DFT results

The etch step (*Si)3SiF + HCl(g) → (*Si)2SiClF + *SiH (HCl breaking the Si-Si back bond) on Si(111):F (1 F per top Si) (1.15 nm² cell) was studied in HSE06-D3(BJ)//r2SCAN+rVV10 with a CCSD(T) cluster correction (remark: not checked against measurements), where its binding energy of the reactant to the surface (negative if bound) equals -0.10 eV and its E(product) − E(separated reactants) equals -0.03 eV.